Computed values

the gas-phase reaction Hf(OH) → Hf + OH was studied in a collision-limit estimate on ωB97M(2)//PBE0-D3(BJ) (remark: not checked against measurements; spin-orbit coupling is treated only roughly), where its log10 of the upper limit to the high-pressure-limit rate constant (s⁻¹) at 200 °C equals -43.7, its log10 of the upper limit to the high-pressure-limit rate constant (s⁻¹) at 300 °C equals -33.4 and its log10 of the upper limit to the high-pressure-limit rate constant (s⁻¹) at 400 °C equals -26.2.
the gas-phase reaction LuF3 → LuF2 + F was studied in a collision-limit estimate on ωB97M(2)//PBE0-D3(BJ) (remark: not checked against measurements), where its log10 of the upper limit to the high-pressure-limit rate constant (s⁻¹) at 200 °C equals -50.3, its log10 of the upper limit to the high-pressure-limit rate constant (s⁻¹) at 300 °C equals -38.5 and its log10 of the upper limit to the high-pressure-limit rate constant (s⁻¹) at 400 °C equals -30.3.
Within a collision-limit estimate on ωB97M(2)//PBE0-D3(BJ), the gas-phase reaction Si(nPr)Cl3 → Si(nPr)Cl2 + Cl (remark: not checked against measurements) is found to have a log10 of the upper limit to the high-pressure-limit rate constant (s⁻¹) at 200 °C of -34.6, a log10 of the upper limit to the high-pressure-limit rate constant (s⁻¹) at 300 °C of -25.6 and a log10 of the upper limit to the high-pressure-limit rate constant (s⁻¹) at 400 °C of -19.2.
Within a collision-limit estimate on PBE0-D3(BJ), the gas-phase reaction In(Me-amd) → In + Me-amd (Me-amd: N,N'-dimethylacetamidinato) (remark: not checked against measurements; spin-orbit coupling is treated only roughly) is found to have a log10 of the upper limit to the high-pressure-limit rate constant (s⁻¹) at 200 °C of -17.2, a log10 of the upper limit to the high-pressure-limit rate constant (s⁻¹) at 300 °C of -11.4 and a log10 of the upper limit to the high-pressure-limit rate constant (s⁻¹) at 400 °C of -7.3.